{"compound": "gaseous Ru(PhEt)", "system": "name: (ethylbenzene)ruthenium", "method": "G0W0@ωB97X-D3(BJ)//ωB97X-D3(BJ)", "remark": "not checked against measurements", "binding energy of occupied level 25 (counted from the highest, with levels of like energy grouped) [eV]": 24.7, "binding energy of occupied level 26 (counted from the highest, with levels of like energy grouped) [eV]": 26.3}